First-principles data

formula	symmetry	case	theory	remark	result
SnGeTe2	Cm, #8	-	SG4	-	calculated widest gap near the Fermi level 0.235 eV; calculated gap between filled and empty levels 0.235 eV
Ag2TcI6	R-3	-	DFT-LDA	doubtful: it includes the strain energy of another functional's geometry	formation energy -0.42 eV per atom
CrZrTaC3	Imm2	-	r2SCAN meta-GGA	-	volume 11.2 Å³ per atom
scandium indium sulfide Sc3InS	R-3m, #166	zinc dopant on an indium site, 1 in every 7 substituted	PET-OMAD-S (machine-learned potential)	-	substitution energy 1.12 eV
scrutinyite-type SnO2	-	ruthenium dopant on a tin site, 1 in every 8 substituted	r2SCAN meta-GGA	-	net spin moment of the cell 2 μB
Si2GeSn	P3m1, #156	neutral tin on the germanium site (next to 1 Si and 3 Sn), 36-atom simulation cell, with respect to the elemental phases	OFR2	doubtful: it includes the strain energy of another functional's geometry	formation energy 0.49 eV
intermetallic Co5Cu3	Fmm2, #42	neutral cobalt-site vacancy (next to 8 Co and 4 Cu), 32-atom supercell	r2SCAN meta-GGA	-	density of states within about 0.4 eV of the Fermi level 0.746 states/eV per atom; spin polarisation near the Fermi level -62.52 %; net spin moment of the cell 35.41 μB; largest spin moment on one atom 1.986 μB
WC-type MoN	-	bromine dopant on a nitrogen site, dopant: Br, 5.56%	r2SCAN meta-GGA	-	density of states within about 0.4 eV of the Fermi level 0.544 states/eV per atom
nickel tungsten oxide NiWO4	P2/c, #13	palladium dopant on a nickel site, dopant: Pd, 12.5%	HLE17	not the ground state	net spin moment of the cell 12 μB; largest spin moment on one atom 1.625 μB
intermetallic Y3PdZn2	P4/mmm, #123	neutral palladium-site vacancy, 24-atom simulation cell, with respect to the elemental phases	HSE06 hybrid DFT	doubtful: it includes the strain energy of another functional's geometry	formation energy 2.67 eV
Cd3HgS4	P1	Br substituting for S (site 8 of 8), 1 in 16	r2SCAN meta-GGA	-	lattice constant a 4.215 Å; lattice constant b 8.033 Å; lattice constant c 13.06 Å; mean distance from the doped site to its 4 nearest neighbours 2.899 Å; change in volume per atom 2.706 %
magnesium zinc tin arsenide MgZnSn2As4	I-4, #82	gallium dopant on a magnesium site, 1 in every 5 substituted	r2SCAN+SOC	doubtful: it includes the strain energy of another functional's geometry	substitution energy 1.19 eV
SrNiGe2	R-3m	(11-20) surface, 6.0 Å film	DFT-LDA	doubtful: it includes the strain energy of another functional's geometry	surface energy 1.17 J/m²
calcium nickel silver germanide CaNiAgGe	P4/nmm, #129	-	HSE06 hybrid DFT	doubtful: it includes the strain energy of another functional's geometry	formation energy -0.32 eV per atom
CuMoO4-III(100)	-	9.3 Å thick	r2SCAN meta-GGA	not the ground state	electron affinity 4.99 eV
zirconium niobium nitride Zr4NbN4	I4/m, #87	-	PET-MAD-S 1.6 (machine-learned potential)	without LO-TO splitting	highest zone-center phonon frequency 536 cm⁻¹
intermetallic TiNbCo6	P-6m2, #187	tungsten dopant on a niobium site, 1 in every 6 substituted	MACE-MPA-0 (machine-learned potential)	-	substitution energy 0.02 eV
intermetallic Mg7InCu2Ga2	I212121, #24	well-separated dopants	MS1	-	density of states within about 0.4 eV of the Fermi level 0.360 states/eV per atom
intermetallic Ca2PtPdSn4	Amm2, #38	silver dopant on a palladium site, 1 in every 4 substituted	r2SCAN meta-GGA	-	lattice constant a 7.427 Å; lattice constant b 4.458 Å; lattice constant c 11.29 Å; mean distance from the doped site to its 9 nearest neighbours 3.020 Å; change in volume per atom 0.921 %
PbCdSnTe3	Imm2	(010) surface, 9.4 Å film	HSE06 hybrid DFT	-	calculated smallest direct gap 0.520 eV
zirconium titanium oxide ZrTiO4	Pmc21, #26	-	PET-OMat-S+D3(BJ) (machine-learned potential)	doubtful: the cell and its end members may not have kept one structure	energy of mixing from TiO2 and ZrO2 in the Pnma structure 35.57 meV/atom
Ni9Ga3BC2	P-3m1	-	HSE06 hybrid DFT	doubtful: the cell and its end members may not have kept one structure	energy of mixing from Ni3GaC and Ni3GaB in the Pm-3m structure 4.215 meV/atom
intermetallic MnPtCu2	I4/mmm, #139	-	r2SCAN+rVV10	-	density of states within about 0.4 eV of the Fermi level 0.341 states/eV per atom; spin polarisation near the Fermi level -14.60 %; largest spin moment on one atom 4.044 μB
Ca3MgO12	C2	-	MACE-MPA-0+D3(BJ) (machine-learned potential)	-	formation energy -1.60 eV per atom